transition-state theory on rev-vdW-DF2//r2SCAN+rVV10 predicts that the reaction O-H* + HfCpCl3 → O-HfCl3* + CpH (HfCpCl3 = trichloro(cyclopentadienyl)hafnium) at a full inhibitor layer of acetylacetone (enol) (bound by Hacac + OH* → C5H7O2* + H2O; 3.3 per nm²) on amorphous HfO2 with 6.7 OH per nm² (1.19 nm² cell, gas at 10 Pa) (remark: not checked against measurements; a surface atom is drawn up, over an unknown barrier; an unconfirmed saddle; one patch of a glass that a learned potential made; with estimated vibrations) has a log10 of net reaction events per site per second at 150 °C, disregarding competing reactions of -22.1, a log10 of net reaction events per site per second at 250 °C, disregarding competing reactions of -18.3 and a log10 of net reaction events per site per second at 350 °C, disregarding competing reactions of -15.6.

transition-state theory on optB88-vdW//r2SCAN+rVV10 predicts that the reaction [C4H9S]* + MoO2Cl2 → Cl* + [C4H9S]MoO2Cl at a full inhibitor layer of butanethiol (bound by BuSH → C4H9S* + ½ H2; 5.0 per nm²) on O-precovered Mo(110) (θ = 0.5 ML, threefold hollows, 2×1 structure) (in-plane cell area 1.82 nm², pressure of the gas 10 Pa) (remark: not checked against measurements; from a constrained structure, not a true saddle; the separated products may be too high; the top may be a constrained point on the way into the layer; with estimated vibrations) has a log10 of net reaction events per site per second at 250 °C, disregarding competing reactions of -8.6, a log10 of net reaction events per site per second at 400 °C, disregarding competing reactions of -6.8 and a log10 of net reaction events per site per second at 550 °C, disregarding competing reactions of -5.6.

transition-state theory on r2SCAN+rVV10 gives the reaction WF5* + H2 → WHF4* + HF on amorphous Si₃N₄ at coverages of 4.3 NH₂/nm² and 4.3 NH/nm² after conversion of one N-H* site to N-WF₅* by WF₆ with release of HF (in-plane cell area 1.16 nm², pressure of the gas 10 Pa) (remark: not checked against measurements; its edge-sharing tetrahedra may be unusually reactive; one patch of a glass that a learned potential made; the precursor's own reaction is doubtful; the slab has a lower form) a log10 of net reaction events per site per second at 150 °C, disregarding competing reactions of -13.6, a log10 of net reaction events per site per second at 250 °C, disregarding competing reactions of -10.0, a log10 of net reaction events per site per second at 350 °C, disregarding competing reactions of -7.5 and a log10 of net reaction events per site per second at 450 °C, disregarding competing reactions of -5.8.

transition-state theory on r2SCAN+rVV10 predicts that the reaction O-H* + InCp → O-In* + CpH (InCp = (cyclopentadienyl)indium) at a full inhibitor layer of (dimethylamino)trimethylsilane (bound by SiMe3(NMe2) + H* → SiC3H9* + C2H7N; 2.7 per nm²) on amorphous Al₂O₃ film surface with an areal OH density of 7.2/nm² (in-plane cell area 1.11 nm², pressure of the gas 10 Pa) (remark: not checked against measurements; one patch of a glass that a learned potential made; the slab has a lower form; with estimated vibrations) has a log10 of net reaction events per site per second at 150 °C, disregarding competing reactions of -3.5, a log10 of net reaction events per site per second at 250 °C, disregarding competing reactions of -2.8 and a log10 of net reaction events per site per second at 350 °C, disregarding competing reactions of -2.3.

transition-state theory on HSE06-D3(BJ)//r2SCAN+rVV10 gives the reaction MoH2(PhEt)* + H2 → MoH2(H2)* + PhEt on Si(100)-(2×1), with one H on each dimer atom, carrying the product of Mo(PhEt)2 → Mo(PhEt)* + PhEt (with further changes of bonds) (in-plane cell area 1.18 nm², pressure of the gas 10 Pa) (remark: not checked against measurements; a lower path may exist; a structure isn't fully relaxed; the adsorbed product is no minimum; the precursor's own reaction is doubtful; the products lie above the transition state) a log10 of net reaction events per site per second at 150 °C, disregarding competing reactions of -25.4, a log10 of net reaction events per site per second at 250 °C, disregarding competing reactions of -18.9, a log10 of net reaction events per site per second at 350 °C, disregarding competing reactions of -14.5 and a log10 of net reaction events per site per second at 450 °C, disregarding competing reactions of -11.3.

transition-state theory on r2SCAN+rVV10 predicts that the reaction [C8H17S]* + Mo(CO)6 → [C8H17S]Mo(CO)5* + CO at a full inhibitor layer of 1-octanethiol (bound by OctSH → C8H17S* + ½ H2; 6.1 per nm²) on clean W(110) surface (in-plane cell area 1.48 nm², pressure of the gas 10 Pa) (remark: not checked against measurements; from a constrained structure, not a true saddle; the final products' energy is unknown; with estimated vibrations) has a log10 of net reaction events per site per second at 150 °C, disregarding competing reactions of -47.9, a log10 of net reaction events per site per second at 250 °C, disregarding competing reactions of -39.3 and a log10 of net reaction events per site per second at 350 °C, disregarding competing reactions of -33.3.

transition-state theory on ωB97M-V//r2SCAN+rVV10 gives the reaction [C7H5O2]* + Ru(tmm)(CO)3 → [C7H5O2]Ru(tmm)(CO)2* + CO (Ru(tmm)(CO)3 = tricarbonyl(trimethylenemethane)ruthenium) at a full inhibitor layer of benzoic acid (bound by PhCOOH + OH* → C7H5O2* + H2O; 3.4 per nm²) on amorphous SiO₂ film surface with an areal OH density of 4.1/nm² (in-plane cell area 1.45 nm², pressure of the gas 10 Pa) (remark: not checked against measurements; one patch of a glass that a learned potential made; the slab has a lower form; with estimated vibrations) a log10 of net reaction events per site per second at 150 °C, disregarding competing reactions of -16.1, a log10 of net reaction events per site per second at 250 °C, disregarding competing reactions of -13.3 and a log10 of net reaction events per site per second at 350 °C, disregarding competing reactions of -11.4.

transition-state theory on rev-vdW-DF2//r2SCAN+rVV10 predicts that the reaction Cl* + Si3H8 → SiH3* + SiH2(SiH3)Cl on Si₀.₅Ge₀.₅(100)-(2×1) with the dangling bond of each dimer atom saturated by one Cl (in-plane cell area 1.22 nm², pressure of the gas 10 Pa) (remark: this method missed its lab check on sticking probabilities; a lower path may exist; one random arrangement of the alloy; with estimated vibrations) has a log10 of net reaction events per site per second at 150 °C, disregarding competing reactions of -18.8, a log10 of net reaction events per site per second at 250 °C, disregarding competing reactions of -15.4, a log10 of net reaction events per site per second at 350 °C, disregarding competing reactions of -13.1 and a log10 of net reaction events per site per second at 450 °C, disregarding competing reactions of -11.4.

transition-state theory on optB88-vdW//r2SCAN+rVV10 predicts that the reaction O-H* + HfCp(OMe)3 → O-Hf(OMe)3* + CpH (HfCp(OMe)3 = (cyclopentadienyl)trimethoxohafnium) on disordered RuO2 layer on Ru(0001), with 3.8 OH per nm² (a model of ruthenium's native oxide) (1.57 nm² cell, gas at 10 Pa) (remark: r2SCAN+rVV10 missed its lab check on sticking probabilities; includes a change of the surface's moments; includes a rearrangement of the surface; its electronic state is in doubt; one patch of a glass that a learned potential made; other bonds change too; with estimated vibrations) has a log10 of net reaction events per site per second at 150 °C, disregarding competing reactions of -3.6, a log10 of net reaction events per site per second at 250 °C, disregarding competing reactions of 0.4, a log10 of net reaction events per site per second at 350 °C, disregarding competing reactions of 1.3 and a log10 of net reaction events per site per second at 450 °C, disregarding competing reactions of 0.3.

transition-state theory on HSE06-D3(BJ)//r2SCAN+rVV10 gives the reaction MoOF3* + H2 → MoHOF2* + HF on Cu₂O(100) with 5.6 bridging OH per nm² (a model of copper's native oxide), carrying the product of O-H* + MoOF₄ → O-MoOF₃* + HF (in-plane cell area 1.43 nm², pressure of the gas 10 Pa) (remark: not checked against measurements; its electronic state is in doubt; the precursor's own reaction is doubtful) a log10 of net reaction events per site per second at 150 °C, disregarding competing reactions of -9.4, a log10 of net reaction events per site per second at 250 °C, disregarding competing reactions of -7.0, a log10 of net reaction events per site per second at 350 °C, disregarding competing reactions of -5.5 and a log10 of net reaction events per site per second at 450 °C, disregarding competing reactions of -4.4.

transition-state theory on r2SCAN+rVV10 predicts that the reaction HfCl4 → HfCl3* + Cl* at a full inhibitor layer of butanethiol (bound by BuSH → C4H9S* + ½ H2; 5.6 per nm²), less one molecule per cell, on clean Cu(110) surface (in-plane cell area 1.08 nm², pressure of the gas 10 Pa) (remark: not checked against measurements; from a constrained structure, not a true saddle; the inhibitors move aside, over an unknown barrier; the top may be a constrained point on the way into the layer; with estimated vibrations) has a log10 of net reaction events per site per second at 150 °C, disregarding competing reactions of -7.0, a log10 of net reaction events per site per second at 250 °C, disregarding competing reactions of -5.7 and a log10 of net reaction events per site per second at 350 °C, disregarding competing reactions of -4.7.

transition-state theory on optB88-vdW//r2SCAN+rVV10 predicts that the reaction RuCpEt(CO)2 → Ru(C5H5)(CO)2* + Et* (RuCpEt(CO)2 = dicarbonyl(cyclopentadienyl)(ethyl)ruthenium) at a full inhibitor layer of acetylacetone (enol) (bound by Hacac → C5H7O2* + ½ H2; 3.4 per nm²) on bare TiN(100) (1.78 nm² cell, gas at 10 Pa) (remark: not checked against measurements; from a constrained structure, not a true saddle; its electronic state is in doubt; the final products' energy is unknown; with estimated vibrations) has a log10 of net reaction events per site per second at 150 °C, disregarding competing reactions of -53.0, a log10 of net reaction events per site per second at 250 °C, disregarding competing reactions of -42.9 and a log10 of net reaction events per site per second at 350 °C, disregarding competing reactions of -36.1.

transition-state theory on r2SCAN+rVV10 gives the reaction [C4H9S]* + CoCp2 → C5H5* + [C4H9S]Co(C5H5) (CoCp2 = bis(cyclopentadienyl)cobalt) at a full inhibitor layer of butanethiol (bound by BuSH → C4H9S* + ½ H2; 6.1 per nm²), less one molecule per cell, on clean Co(0001) surface (in-plane cell area 1.47 nm², pressure of the gas 10 Pa) (remark: not checked against measurements; a structure isn't fully relaxed; an inhibitor lifts off the surface, over an unknown barrier; from a constrained structure, not a true saddle; its electronic state is in doubt; the final products' energy is unknown; with estimated vibrations) a log10 of net reaction events per site per second at 150 °C, disregarding competing reactions of -27.5, a log10 of net reaction events per site per second at 250 °C, disregarding competing reactions of -22.5 and a log10 of net reaction events per site per second at 350 °C, disregarding competing reactions of -19.1.

transition-state theory on rev-vdW-DF2//r2SCAN+rVV10 predicts that the reaction HfCp(NMe2)3 → Hf(C5H5)(NMe2)2* + NMe2* (HfCp(NMe2)3 = (cyclopentadienyl)tris(dimethylamido)hafnium) at a full inhibitor layer of butyltrihydroxysilane (bound by Si(nBu)(OH)3 → SiC4H11O3* + ½ H2; 5.1 per nm²) on clean Ru(0001) surface (in-plane cell area 1.57 nm², pressure of the gas 10 Pa) (remark: not checked against measurements; a surface atom is drawn up, over an unknown barrier; from a constrained structure, not a true saddle; the final products' energy is unknown; with estimated vibrations) has a log10 of net reaction events per site per second at 150 °C, disregarding competing reactions of -69.1, a log10 of net reaction events per site per second at 250 °C, disregarding competing reactions of -57.3 and a log10 of net reaction events per site per second at 350 °C, disregarding competing reactions of -49.2.

transition-state theory on optB88-vdW//r2SCAN+rVV10 predicts that the reaction O-H* + Ru(tmm)(CO)3 → O-Ru(CO)3(tmm·H)* (Ru(tmm)(CO)3 = tricarbonyl(trimethylenemethane)ruthenium) at a full inhibitor layer of (dimethylamino)trimethylsilane (bound by SiMe3(NMe2) + H* → SiC3H9* + C2H7N; 2.8 per nm²), less one molecule per cell, on wurtzite-structure (B4) CoO(0001) with 5.7 bridging OH per nm², standing in for the native oxide of cobalt (in-plane cell area 1.40 nm², pressure of the gas 10 Pa) (remark: not checked against measurements; the product can fall back, so it assumes a further step that takes 1 s; this method nearly closes the oxide's gap; with estimated vibrations) has a log10 of net reaction events per site per second at 150 °C, disregarding competing reactions of -8.4, a log10 of net reaction events per site per second at 250 °C, disregarding competing reactions of -8.5 and a log10 of net reaction events per site per second at 350 °C, disregarding competing reactions of -9.4.

transition-state theory on rev-vdW-DF2//r2SCAN+rVV10 gives the reaction Hf(NMe2)4 → C8H23HfN4* + H* (by C-H scission; Hf(NMe2)4 = tetrakis(dimethylamido)hafnium) at a full inhibitor layer of acetic acid (bound by AcOH → C2H3O2* + ½ H2; 7.2 per nm²), less one molecule per cell, on clean Pt(111) surface (in-plane cell area 1.67 nm², pressure of the gas 10 Pa) (remark: not checked against measurements; a product has no bond to the surface, and might desorb; assumes that the H is carried off; from a constrained structure, not a true saddle; with estimated vibrations) a log10 of net reaction events per site per second at 150 °C, disregarding competing reactions of -11.2, a log10 of net reaction events per site per second at 250 °C, disregarding competing reactions of -10.2 and a log10 of net reaction events per site per second at 350 °C, disregarding competing reactions of -9.5.

transition-state theory on HSE06-D3(BJ)//r2SCAN+rVV10 predicts that the reaction Ru(acac)(CO)2* + H2 → RuH(CO)2* + Hacac on hydroxylated monoclinic ZrO2(-111), with 4.5 bridging OH per nm², carrying the product of Ru(acac)2(CO)2 → Ru(acac)(CO)2* + acac* (in-plane cell area 1.33 nm², pressure of the gas 10 Pa) (remark: not checked against measurements; a higher saddle may lie on the way; the precursor's own reaction is doubtful) has a log10 of net reaction events per site per second at 150 °C, disregarding competing reactions of -11.5, a log10 of net reaction events per site per second at 250 °C, disregarding competing reactions of -8.8, a log10 of net reaction events per site per second at 350 °C, disregarding competing reactions of -7.0 and a log10 of net reaction events per site per second at 450 °C, disregarding competing reactions of -5.7.

transition-state theory on optB88-vdW//r2SCAN+rVV10 gives the reaction [C4H9S]* + Hf(NMe2)4 → NMe2* + [C4H9S]Hf(NMe2)3 (Hf(NMe2)4 = tetrakis(dimethylamido)hafnium) at a full inhibitor layer of butanethiol (bound by BuSH → C4H9S* + H*; 5.1 per nm²), less one molecule per cell, on bare C54 TiSi₂(001) surface (in-plane cell area 1.57 nm², pressure of the gas 10 Pa) (remark: not checked against measurements; from a constrained structure, not a true saddle; the slab has a lower form; the true top may be higher; with estimated vibrations) a log10 of net reaction events per site per second at 150 °C, disregarding competing reactions of -24.6, a log10 of net reaction events per site per second at 250 °C, disregarding competing reactions of -21.3 and a log10 of net reaction events per site per second at 350 °C, disregarding competing reactions of -19.0.

transition-state theory on r2SCAN+rVV10 predicts that the reaction Mo(NMe2)3* + H2 → MoH(NMe2)2* + HNMe2 on surface product of Mo(NMe2)4 + O-H* → O-Mo(NMe2)3* + NHMe2 on a-TiO₂ with 4.1 OH sites per square nanometer (in-plane cell area 1.46 nm², pressure of the gas 10 Pa) (remark: not checked against measurements; a lower path may exist; its electronic state is in doubt; one patch of a glass that a learned potential made; the precursor's own reaction is doubtful; the product can fall back, so it assumes a further step that takes 1 s) has a log10 of net reaction events per site per second at 150 °C, disregarding competing reactions of -11.9, a log10 of net reaction events per site per second at 250 °C, disregarding competing reactions of -9.0, a log10 of net reaction events per site per second at 350 °C, disregarding competing reactions of -6.5 and a log10 of net reaction events per site per second at 450 °C, disregarding competing reactions of -4.7.

transition-state theory on r2SCAN+rVV10 gives the reaction [C4H9S]* + Ru(EtCp)2 → EtCp* + [C4H9S]Ru(EtCp) (Ru(EtCp)2 = bis(ethylcyclopentadienyl)ruthenium) at a full inhibitor layer of butanethiol (bound by BuSH → C4H9S* + ½ H2; 6.5 per nm²), less one molecule per cell, on bare (110) face of NiAl (in-plane cell area 0.92 nm², pressure of the gas 10 Pa) (remark: not checked against measurements; a lower path may exist; an inhibitor lifts off the surface, over an unknown barrier; from a constrained structure, not a true saddle; the final products' energy is unknown; the reference layer relaxed to a lower form; with estimated vibrations) a log10 of net reaction events per site per second at 150 °C, disregarding competing reactions of -67.5, a log10 of net reaction events per site per second at 250 °C, disregarding competing reactions of -54.7 and a log10 of net reaction events per site per second at 350 °C, disregarding competing reactions of -46.0.

transition-state theory on optB88-vdW//r2SCAN+rVV10 gives the reaction Ru(EtCp)* + H2 → RuH* + EtCpH on amorphous Ta2O5 with 4.7 OH per nm², carrying the product of O-H* + Ru(EtCp)(NC4H4) → O-Ru(EtCp)* + pyrrole (1.27 nm² cell, gas at 10 Pa) (remark: not checked against measurements; a lower path may exist; one patch of a glass that a learned potential made; the product can fall back, so it assumes a further step that takes 1 s; the slab has a lower form) a log10 of net reaction events per site per second at 150 °C, disregarding competing reactions of -11.9, a log10 of net reaction events per site per second at 250 °C, disregarding competing reactions of -11.6, a log10 of net reaction events per site per second at 350 °C, disregarding competing reactions of -9.5 and a log10 of net reaction events per site per second at 450 °C, disregarding competing reactions of -7.1.

transition-state theory on r2SCAN+rVV10 predicts that the reaction MoCl5 → MoCl4* + Cl* at a full inhibitor layer of bis(dimethylamino)dimethylsilane (bound by SiMe2(NMe2)2 → SiC4H12N* + C2H6N*; 1.3 per nm²) on bare TaN(100), cubic phase, distorted (in-plane cell area 1.54 nm², pressure of the gas 10 Pa) (remark: not checked against measurements; its electronic state is in doubt; the ideal slab's distortion is peculiar to this cell; the product can fall back, so it assumes a further step that takes 1 s; with estimated vibrations) has a log10 of net reaction events per site per second at 250 °C, disregarding competing reactions of -4.9, a log10 of net reaction events per site per second at 400 °C, disregarding competing reactions of -3.8 and a log10 of net reaction events per site per second at 550 °C, disregarding competing reactions of -3.1.